First-principles data

Cs3H2F (I4/mmm) / PET-MAD-S 1.6 (machine-learned potential) / heat of formation: -1.11 eV per atom
GeO2 (C2/m) / HSE06 / heat of formation: -1.65 eV per atom; vs lab value: GeO2 (quartz form, P3121): formation enthalpy = -540.1 kJ/mol, or -1.8658 eV/atom (298 K)
Cs3RbBr4F4 (Amm2) / LAK (remark: doubtful: it includes the strain energy of another functional's geometry) / heat of formation: -2.10 eV per atom
In3Se2 (R-3m) / PET-OMAD-S (machine-learned potential) / heat of formation: -0.37 eV per atom
K4Au4Se7S (Imm2) / PBEsol+D3 (remark: doubtful: it includes the strain energy of another functional's geometry) / heat of formation: -0.52 eV per atom
Pd5Sn (Cmmm) / HSE06 (remark: doubtful: it includes the strain energy of another functional's geometry) / heat of formation: -0.50 eV per atom
Hf2CoSn (P21/m) / PBEsol / heat of formation: -0.40 eV per atom
Ta2W3S8Se2 (Cm) / rVV10 / heat of formation: -0.91 eV per atom